Calculated properties

regular Sn-Al bond with added 2 F near the interface of amorphous Al2O3 on SnO(001), 0.7 Å into the SnO from interface 1 | HISS (remark: one site in one model; shallow levels aren't counted) | charge state stable throughout the band gap of SnO 0.00 e